Compound  Symmetry  System  Method  Result
Al₂Ge₂O₇  P2₁/c, no. 14  -  r2SCAN  mass per unit volume 4.19 g/cm^3; cohesive energy 5.60 eV per atom
Pd₅B₂  C2/c, no. 15  (100) surface plane  r2SCAN  r2SCAN E_ads(CO₂, molecular) -0.25 eV